HSE06 run on InGaZnO4 (IGZO) in P2/m, Sn-vacancy pair (Sn_In–V_In), Ga and Zn ordered in rows, charge -1, spin 1/2, on the In site with 6 O at a mean 2.19 Å and the In site with 6 O at a mean 2.19 Å, about C1 symmetry, nucleus: In with 6 O at 2.14 to 2.22 Å, 5.07 Å from the atom with the most spin (remark: the isotropic part lacks core polarization) finished: principal ¹¹⁵In hyperfine value (smallest in size) = -4.85 MHz, principal ¹¹⁵In hyperfine value (middle in size) = -5.51 MHz, principal ¹¹⁵In hyperfine value (largest in size) = -5.68 MHz
r2SCAN-D4//ωB97X-D3(BJ) run on gas-phase dissociative ionization e⁻ + Ir(Me-amd)(C2H4) → Ir(C2H4) + Me-amd⁺ (rearranged) + 2 e⁻, Me-amd: N,N'-dimethylacetamidinato (remark: not checked against measurements) finished: thermochemical threshold energy at 0 K = 11.83 eV
rev-vdW-DF2//r2SCAN+rVV10 run on adsorbed AlCl3 on clean Cu2O(111), molecular adsorption, coverage 0.81 nm⁻² (remark: not checked against measurements; distant slab atoms move, so it may depend on the cell's size; the surface is metastable, as it has a lower form) finished: adsorption energy (against half a free Al2Cl6 molecule) = -2.47 eV
ωB97X-D3(BJ) run on gaseous YO⁻, singlet, anion of: yttrium monoxide finished: Y-O distance = 1.832 Å